Calculations on ZrNi5B2 [Immm] with DFT-r2SCAN yield a net magnetic moment of 0.00 μB/atom.
Calculations on CrNi9Ge2 [P4/mmm] with DFT-r2SCAN (remark: the magnetic order is undecided) yield a net magnetic moment of 0.16 μB/atom.